DFT results

a-(ZrO2)0.588(Bi2O3)0.176(PbO)0.235 by r2SCAN+rVV10 (remark: a learned potential made the glass; this method failed its lab check; its conductivities tend to be low) → κ_AF at room temperature 0.574 W/mK, thermal diffusivity D at room temperature 0.282 mm²/s
a-(TiO2)0.571(La2O3)0.243(Al2O3)0.186 by r2SCAN+rVV10 (remark: a learned potential made the glass; this method failed its lab check; its conductivities tend to be low) → κ_AF at room temperature 0.898 W/mK, thermal diffusivity D at room temperature 0.383 mm²/s
amorphous As29Ge16Si13Te42 by r2SCAN+rVV10 (remark: a learned potential made the glass; this method failed its lab check; its conductivities tend to be low) → κ_AF at room temperature 0.130 W/mK, thermal diffusivity D at room temperature 0.104 mm²/s
amorphous Zr81Ta19 oxide by r2SCAN+rVV10 (remark: a learned potential made the glass; this method failed its lab check; its conductivities tend to be low) → κ_AF at room temperature 0.992 W/mK, thermal diffusivity D at room temperature 0.391 mm²/s
a-(Nb2O5)0.562(GeO2)0.219(ZrO2)0.219 by r2SCAN+rVV10 (remark: a learned potential made the glass; this method failed its lab check; its conductivities tend to be low) → κ_AF at room temperature 0.762 W/mK, thermal diffusivity D at room temperature 0.361 mm²/s
a-Hf0.65Al0.2Si0.15O0.76N0.76 by r2SCAN+rVV10 (remark: a learned potential made the glass; this method failed its lab check; its conductivities tend to be low) → κ_AF at room temperature 0.763 W/mK, thermal diffusivity D at room temperature 0.318 mm²/s
a-(Al2O3)0.281(SnO2)0.519(In2O3)0.2 by r2SCAN+rVV10 (remark: a learned potential made the glass; this method failed its lab check; its conductivities tend to be low) → κ_AF at room temperature 0.821 W/mK, thermal diffusivity D at room temperature 0.333 mm²/s
a-(Ga2O3)0.351(GeO2)0.378(SiO2)0.27 by r2SCAN+rVV10 (remark: a learned potential made the glass; this method failed its lab check; its conductivities tend to be low) → κ_AF at room temperature 0.672 W/mK, thermal diffusivity D at room temperature 0.312 mm²/s
a-Ge33Te47Se20 (at.%) by r2SCAN+rVV10 (remark: a learned potential made the glass; this method failed its lab check; its conductivities tend to be low) → κ_AF at room temperature 0.130 W/mK, thermal diffusivity D at room temperature 0.107 mm²/s
amorphous Si25Sb15Se60 by r2SCAN+rVV10 (remark: a learned potential made the glass; this method failed its lab check; its conductivities tend to be low) → κ_AF at room temperature 0.136 W/mK, thermal diffusivity D at room temperature 0.114 mm²/s
a-(SiO2)0.895(Y2O3)0.072(La2O3)0.033 by r2SCAN+rVV10 (remark: a learned potential made the glass; this method failed its lab check; its conductivities tend to be low) → κ_AF at room temperature 0.755 W/mK, thermal diffusivity D at room temperature 0.418 mm²/s
a-Ge28Sb16Te29Se27 (at.%) by r2SCAN+rVV10 (remark: a learned potential made the glass; this method failed its lab check; its conductivities tend to be low) → κ_AF at room temperature 0.150 W/mK, thermal diffusivity D at room temperature 0.116 mm²/s